DFT results

MnFeP2S6 (C2), sheet, 1 layer | rev-vdW-DF2 | WF 5.4 eV
InAlAs2 (P-3m1), (10-10) surface, 6.7 Å film | PBEsol | WF 5.1 eV
titanium molybdenum silicide Ti2MoSi6 (C222), (001) face, thickness t = 19.4 Å | r2SCAN | WF 3.7 eV
BiSbTe3, Cd substituting for Sb in a sheet, 1 in 4 | BLYP (remark: doubtful) | WF 4.9 eV
titanium, thin film exposing the (0001) face, ≈9 Å thick, Ti → Nb substitution at the outermost Ti sites | PBEsol | WF 4.9 eV
zirconium tantalum carbide ZrTa2C3 (Immm), (001) face, thickness t = 19.3 Å | AM05 | WF 4.0 eV
TaNbCN (11-20) surface (R3m), thickness t = 6.3 Å | PBE | WF 3.9 eV
ZrTe5 (Cmcm), sheet, 2 layers | vdW-DF-cx | WF 4.5 eV
BiSbSe2Te, I substitutional on Te (ITe) in a sheet, dopant: I, 25% | PBE+D3 | WF 4.6 eV
intermetallic TaNb3Ru4 (010) surface (Cmmm), thickness t = 5.9 Å | r2SCAN | WF 4.5 eV
copper arsenide Cu2As (P4/nmm), (100) face, thickness t = 9.4 Å | LDA+SOC | WF 5.1 eV
trigonal tellurium (0001) surface, thickness t = 4.0 Å | HSEsol | WF 4.2 eV [expt.: Te (P3121): work function 4.7 eV (contact potential)]
MoAg (P21/m), (010) surface, 6.1 Å film | r2SCAN+SOC | WF 4.5 eV
fluorite-type cobalt disilicide (111) surface (Fm-3m), thickness t = 12.3 Å | PBE | WF 5.0 eV [expt.: CoSi2 (Fm-3m): work function 4.55 eV (polycrystal)]
zirconium vanadium nitride ZrV2N3 (P-3m1), (10-10) face, thickness t = 5.2 Å | PBEsol | WF 4.6 eV
beta-ruthenium tetraphosphide (001) surface (P-1), thickness t = 4.7 Å | PBEsol | WF 4.9 eV
WMoGeSi3 (110) surface (P4mm), thickness t = 9.1 Å | PW91 | WF 4.2 eV
Mo3ReS8 (Cm), sheet, 1 layer | optB86b-vdW | WF 4.5 eV
2-manganese tetraphosphide (010) surface, thickness t = 5.4 Å | PBEsol (remark: doubtful) | WF 5.2 eV
ZrTiSi4 (F222), (110) surface, 4.3 Å film | optB88-vdW (remark: doubtful) | WF 3.9 eV
intermetallic TaRu2Al (110) surface (P4/mmm), thickness t = 4.4 Å | LDA | WF 4.9 eV
Cu2TeSe (P-6m2), (11-20) surface, 10.1 Å film | PBEsol | WF 5.0 eV
pyrite-type NiS2 (Pa-3), (110) surface, 5.9 Å film | revPBE | WF 5.0 eV
AlB2-type vanadium diboride (11-20) surface (P6/mmm), thickness t = 4.5 Å | PBE | WF 5.4 eV [expt.: VB2 (P6/mmm): work function 3.98 eV (extrapolated to 0 K from linear high-temperature dependence)]